| formula | space group | expt. | functional | remark | result |
|---|---|---|---|---|---|
| FeCuBr2Cl2 | C2 | - | r2SCAN+U+rVV10 | - | density-of-states mass of conduction electrons 4.8 mₑ; effective density of states in the conduction band at 300 K 2.7e+20 per cm³; energy distance to the next-lowest conduction band with the same spin orientation 0.14 eV; hole effective mass mp* 9.8 mₑ; density of states effective mass of holes 12 mₑ; effective valence band density of states (300 K) 1e+21 per cm³ |
| KS2F9 | P-1 | - | r2SCAN+rVV10 | - | ΔEf -1.99 eV atom⁻¹ |
| beta′-As2Te3 | - | As2Te3 (C2/m): electron mass 0.36 m_e (300 K) | r2SCAN+rVV10 | - | electron band mass 0.12 mₑ |
| Ga3CoLa | I4mm | - | DFT (r2SCAN) | metallic, and in good metals electrons carry most of the heat | electronic contribution to the thermal conductivity at 300 K (Wiedemann–Franz law) 15 W m-1 K-1; Pugh's ratio B/G 1.76; longitudinal wave velocity 4.58 km s⁻¹; transverse elastic wave velocity vt 2.60 km s⁻¹; vm 2.89 km s⁻¹; Debye temperature TD 323 K; lower limit of lattice thermal conductivity 0.77 W m-1 K-1 |
| Ir2RhLa6N | R3 | - | DFT (r2SCAN) | - | imaginary part of the dielectric constant due to interband transitions at 0.5 eV 55; imaginary part of the dielectric constant due to interband transitions at 0.75 eV 38; imaginary part of the dielectric constant due to interband transitions at 1 eV 29; imaginary part of the dielectric constant due to interband transitions at 1.25 eV 21; imaginary part of the dielectric constant due to interband transitions at 1.5 eV 19; imaginary part of the dielectric constant due to interband transitions at 2 eV 13 |
| ZrCd2BiO6 | R3 | - | DFT (r2SCAN) | - | μ_0M_s 0.074 T; degree of spin polarisation at the Fermi energy 15 % |
| AuFr | Pm-3m | - | DFT (r2SCAN) | - | electron band mass 0.22 mₑ |
| Zn3Sr5 | P4/mmm | - | DFT (r2SCAN) | - | free-carrier plasma energy without interband screening 3.80 eV; smallest eigenvalue of the unscreened plasma frequency tensor 3.65 eV; energy of the lowest plasmon mode 9.01 eV; localised surface plasmon Q factor (−ε1/ε2) for 633 nm light 1.2; solar absorptance of an opaque sample 34 %; daylight transmittance of a 10 nm film 50 % |
| IrFeY2O7 | Imma | - | r2SCAN+U | - | Pugh's ratio B/G 2.18; longitudinal wave velocity 6.71 km s⁻¹; transverse elastic wave velocity vt 3.58 km s⁻¹; vm 4.00 km s⁻¹; Debye temperature TD 522 K; lower limit of lattice thermal conductivity 1.5 W m-1 K-1 |
| ordered W1.5Mo1.5B2 | Amm2 | - | DFT (r2SCAN) | - | ΔEf -0.34 eV atom⁻¹ |
| CoMo2TiP4 | P-3m1 | - | DFT (r2SCAN) | - | average Bader charge of Ti 1.42 e; average Bader charge of Mo 0.86 e; average Bader charge of Co 0.19 e; average Bader charge of P -0.84 e |
| GaPb2CsCl8 | P-1 | - | r2SCAN+rVV10 | - | cell volume per atom 28.7 Å³ per atom |
| Zn23Tm6 | Fm-3m | - | DFT (r2SCAN) | - | compression modulus 90 GPa |
| Ir3Co5 | C2/c | - | DFT (r2SCAN) | - | μ_0M_s 1.29 T; degree of spin polarisation at the Fermi energy -24 % |
| Sr2Cu3Ga5 | P-4m2 | - | DFT (r2SCAN) | - | DOS at the Fermi level 0.33 per eV per atom |
| RhYSi2 | R-3m | - | DFT (r2SCAN) | metallic, and in good metals electrons carry most of the heat | Pugh's ratio B/G 2.77; longitudinal wave velocity 5.78 km s⁻¹; transverse elastic wave velocity vt 2.85 km s⁻¹; vm 3.20 km s⁻¹; Debye temperature TD 367 K; lower limit of lattice thermal conductivity 0.95 W m-1 K-1 |
| Sn3CuPt12 | P4/mmm | - | DFT (r2SCAN) | - | real part of the dielectric function at 633 nm -0.45; dielectric loss factor ε″ at 633 nm wavelength 35 |
| Zn2ZrSc3 | P4/mmm | - | DFT (r2SCAN) | - | NN Sc–Zn separation 2.87 Å; NN Sc–Zr separation 3.23 Å |
| C4H6MnO6 | P212121 | - | hybrid DFT (HSE06) | - | size of the largest magnetic moment inside any manganese atomic sphere 4.24 μB |
| Sc3Pd2Ag | P4/mmm | - | DFT (r2SCAN) | - | CIE L* 70; colour parameter a* 9; b* value 24; CIELAB chroma C* 25 |
| Pt3Ga | P4/mbm | - | DFT (r2SCAN) | - | resistivity × MFP, worst axis 18.6 ×10⁻¹⁶ Ω m² |
| MnLaN3 | Cmcm | - | DFT (r2SCAN) | - | calculated Eg 0.05 eV |
| LaZnGa6 | P4/mmm | - | DFT (r2SCAN) | - | σ_abs/V for a small spherical nanoparticle in water at λ = 400–700 nm 10 μm²/μm³; σ_abs/V for a small spherical nanoparticle in water at λ = 700–1350 nm 3.5 μm²/μm³ |
| ZnDyRbTe3 | Cmcm | - | r2SCAN+rVV10 | - | effective electron mass in the a direction 0.22 mₑ; electron effective mass along c 1.1 mₑ; electron effective mass along [010] 2.5 mₑ |
| CrSrNaO4 | P21/m | - | r2SCAN+U | - | effective valence band density of states (300 K) 5.4e+20 per cm³; energy separation to the next valence band of the same spin 0.00 eV; energy spacing ΔE between the α- and β-spin valence-band tops 2.14 eV |
| Bi2Sr3Se6 | R-3m | - | r2SCAN+rVV10 | - | G 24.2 GPa; modulus of elasticity in tension 60.3 GPa; Poisson's ratio (μ) 0.24; ρ_calc 5.85 g/cc; K 38.1 GPa; universal anisotropy index A^U 1.2 |
| C12H10Cl2Cu2N2 | P21/c | - | r2SCAN+rVV10 | - | C46 0.8 GPa |
| NiFe8Y3 | R-3m | - | DFT (r2SCAN) | - | electric field gradient (EFG) Vzz at nickel nuclei -2.38 ×10²¹ V/m²; (Vxx − Vyy)/Vzz at the Ni site 0.00; Ni NQCC (absolute value) 9.34 MHz; highest zero-field quadrupole resonance frequency of the Ni nuclei 4.67 MHz |
| perovskite InCoO3 | Pnma | - | r2SCAN+U | - | cell volume per atom 9.8 Å³ per atom |
| GaLaBa2Se5 | P-1 | - | r2SCAN+rVV10 | - | band center ε_4s − E_VBM of occupied Ga states -6.97 eV; number of electrons in occupied 4p states per Ga atom 1.9; number of electrons in occupied 4p states per Se atom 4.9; band center ε_4p − E_VBM of occupied Se states -1.50 eV |
| CuBa8Si16 | Pm | - | DFT (r2SCAN) | metallic, and in good metals electrons carry most of the heat | Pugh's ratio B/G 1.88; longitudinal wave velocity 3.98 km s⁻¹; transverse elastic wave velocity vt 2.22 km s⁻¹; vm 2.47 km s⁻¹; Debye temperature TD 240 K; lower limit of lattice thermal conductivity 0.50 W m-1 K-1 |
| AgBiC2O6 | C2/c | - | DFT (r2SCAN) | - | electron band mass 1.10 mₑ |